Simulation summary

* ZrCrCN (#160), 5 GPa: PBE net spin moment 0.58 Bohr magnetons per atom
* monoclinic Gd2O3, under biaxial strain of -3.6% in the (001) plane, other dimensions fixed: PBEsol net spin moment 2.80 Bohr magnetons per atom
* HfNbV2O8 (#12), -1.2% equibiaxial strain in (100): PBE net spin moment 0.25 Bohr magnetons per atom
* NbMo2ReS8 (P-6m2): PBEsol net spin moment 0.03 Bohr magnetons per atom